Computed values

crystal & system & functional & remark & transition-state energy relative to the gas-phase molecule and pristine glass [eV] \\
\hline
amorphous SiO2 of ordinary density, built by bond switching & reaction Si-O + H2O → Si-OH + H-O of one molecule with one Si-O bond, lowest found in a search over such bonds & PBE0-D3(BJ) on r2SCAN+rVV10 geometries & barely checked against measurements; the glass is a bond-switching model; probably about 0.2 eV too low, to judge by coupled cluster on molecules; the attacked bond doesn't fully break & 0.38 \\